Computed values

## GaAl<sub>2</sub>N<sub>3</sub> (P3m1, no. 156), neutral nitrogen monovacancy (V<sub>N</sub>) (site 3 of 6), vs. pure elements, 48 atoms/cell
PBE+D3(BJ) results
remark: doubtful: it includes the strain energy of another functional's geometry
formation energy E<sub>f</sub>: 5.51 eV

## RuPd2NiGe2 (P-4m2)
PBEsol results
N(E) within ~0.2 eV of E<sub>F</sub>: 0.755 states/eV per atom
arithmetic mean of the Voigt and Reuss shear moduli: 43.01 GPa
Young's modulus E in the Hill approximation: 119.8 GPa
second-order elastic constant C<sub>11</sub>: 208.2 GPa
second-order elastic constant C<sub>12</sub>: 168.6 GPa
second-order elastic constant C<sub>13</sub>: 162.4 GPa

## LaYGeI<sub>2</sub> (R3m, no. 160), 2D sheet, 2-layer stack
PBE+D3(BJ) results
remark: doubtful
EA: 4.72 eV

## Sn<sub>4</sub>Si<sub>3</sub>GeO<sub>16</sub> (Imm2, no. 44)
PBE results
remark: doubtful: the cell and its end members may not have kept one structure
ΔH<sub>mix</sub> relative to SnGeO<sub>4</sub> (Immm) and SnSiO<sub>4</sub> (Immm): -5.397 meV per atom

## AlAs (aluminium arsenide) (Pa-3, no. 205), neutral aluminum interstitial (Al<sub>i</sub>), 32-atom host supercell, Al-rich regime
PBEsol results
formation energy E<sub>f</sub>: 2.36 eV

## AlGa<sub>2</sub>As<sub>3</sub> (Cmc2<sub>1</sub>, no. 36)
PET-MAD-S 1.6+D3(BJ) (machine-learned potential) results
V/N: 22.5 Å^3/atom

## CuGaSTe (Pm, no. 6), 2D sheet, layer count 1
LDA results
N(E) within ~0.2 eV of E<sub>F</sub>: 0.431 states/eV per atom

## As4S3Se3 (Cm)
HSE06@PBE results
computed E<sub>gap</sub>: 1.19 eV
observed: As4S3Se3 (amorphous): optical gap = 2.0 eV